With SevenNet-l3i5 (machine-learned potential), we obtain for the point defect Ti_Zr^0 in Zr2TiNi4Sb4 (I-42m) (33-atom supercell, referenced to the pure elements) a formation energy E_f of 0.35 eV.

Calculations on the (010) surface plane of Cd5HgO6 (C2/m) (15.0-Å-thick slab) with DFT (r2SCAN) yield a density of states within about 0.2 eV of the Fermi energy of 0.141 states/eV per atom.